DFT results

We ran r2SCAN meta-GGA on NaLiPb2S3 (Cm) (remark: doubtful: the cell and its end members may not have kept one structure) and found that its mixing energy relative to Na2Pb2S3 and Li2Pb2S3 in the C2/m structure is 17.44 meV/atom.